Calculated properties

Q: What does AM05 give for LaRu$_2$SiAs in I4mm?
A: The formation energy from the elements is -0.9 eV atom⁻¹.

Q: What does r2SCAN+rVV10 give for Ca2Rh3Ni in R-3m?
A: The formation energy from the elements is -0.4 eV atom⁻¹.

Q: What does DFT-PBEsol give for Na$_2$ScAsS$_4$ in P2/m?
A: The formation energy from the elements is -1.2 eV atom⁻¹.

Q: What does PET-OMat-S (machine-learned potential) give for ZrIr$_2$Pd in P4/mmm?
A: The formation energy from the elements is -0.7 eV atom⁻¹.

Q: What does rev-vdW-DF2 give for In$_4$B$_2$As$_3$Sb$_3$ in P3m1?
A: The formation energy from the elements is 0.4 eV atom⁻¹.

Task: estimate the DFT-r2SCAN result for Zr2AgZn in P4/mmm.
Answer: formation energy from the elements -0.1 eV atom⁻¹

Task: estimate the PET-OMat-S (machine-learned potential) result for MoWFe$_8$ in Cmmm.
Answer: formation energy from the elements 0.0 eV atom⁻¹

Q: What does SCAN give for Pd$_2$AsTe in P-6m2?
A: The formation energy from the elements is -0.4 eV atom⁻¹.

Task: estimate the PET-OMAD-S+D3(BJ) (machine-learned potential) result for CaMgAgAlS$_4$ in I-4.
Answer: formation energy from the elements -1.3 eV atom⁻¹

Task: estimate the DFT-r2SCAN result for BeSn2ZnTe4 in C2/m.
Answer: formation energy from the elements -0.1 eV atom⁻¹

Q: What does DFT-PBEsol give for SrCa$_2$Au$_3$ in P4/mmm?
A: The formation energy from the elements is -0.7 eV atom⁻¹.

Q: What does BEEF-vdW give for Hf$_2$Ti$_3$VN$_6$ in P-3m1?
A: The formation energy from the elements is -1.5 eV atom⁻¹.